[r2SCAN] Y2S3 (space group Fddd): ρ = 3.49 g/cm^3, E_compound − E_competing phases = 14 meV atom⁻¹, cohesive energy per atom = 5.82 eV per atom; vs experiment: Y2S3 (P21/m): cohesive energy 5.91 eV per atom (heats of formation); Y2S3 (monoclinic, P21/m): density 3.87 g/cm³ (theoretical density)
[r2SCAN+U] Mn5CrO8 (space group No. 12): ρ = 4.85 g/cm^3, E_compound − E_competing phases = 12 meV atom⁻¹
[r2SCAN] CoAlO3 (space group R-3): shear modulus μ = 158 GPa, Young's modulus E = 396 GPa
[r2SCAN+rVV10] GdBiSe3 (space group Pnma): volume per atom = 27.9 Å³ per atom